Computed values

Si migration via O-Si⁴⁺-O at the Si(110)/SiO2 interface (model D, around site 12, Si-O-Si angles 128° and 127°)
functional: PET-MAD (a learned potential)
formation energy relative to the atom in crystalline Si: 4.31 eV
energy change in the hop: 0.404 eV

silicon diffusion from Si²⁺ via O to substitutional C on the Si³⁺ site in model D of the Si(110)/SiO2 interface at a strain of -1.8% (across-type hop 12, ∠Si–O–Si = 134°)
functional: PET-MAD (a learned potential)
formation energy relative to the atom in crystalline Si: 3.03 eV
energy change in the hop: -1.14 eV

atom of gallium jumping across site 2 along the 125° Si(III)–O–Si(IV) linkage at the interface of silicon (001) with SiO2 (model B)
functional: PET-MAD (a learned potential)
formation energy relative to the atom in crystalline Si: 2.48 eV
energy change in the hop: -0.170 eV

Ge hopping along Si³⁺-O-Si⁴⁺ at a Si(110)/SiO2 interface, model G (across 7: Si-O-Si 130°) at -4.0% strain
functional: PET-MAD (a learned potential)
formation energy relative to the atom in crystalline Si: 3.09 eV
energy change in the hop: 0.200 eV

P atom jumping along Si(0)–Si(III)–O in Si(111)/SiO2 interface model A (entry 13, Si–Si = 2.34 Å, Si–O–Si = 133°) at strain ε = -8.5%
functional: PET-MAD (a learned potential)
formation energy relative to the atom in crystalline Si: 2.23 eV
energy change in the hop: 2.79 eV

Sb hopping along Si²⁺-O-Si⁴⁺ at a rough Si(001)/SiO2 interface (across 27: Si-O-Si 160°)
functional: HSE06 (CP2K, on relaxed structures, mesh: 1)
formation energy relative to the atom in crystalline Si: 2.71 eV
migration barrier: 0.227 eV

Tl migration along Si¹⁺–O–Si⁴⁺ at the Si(110)/SiO2 interface (model A, crossing 34, Si–O–Si angle 164°) under -7.5% strain
functional: PET-MAD (a learned potential)
formation energy relative to the atom in crystalline Si: 2.36 eV
energy change in the hop: 0.292 eV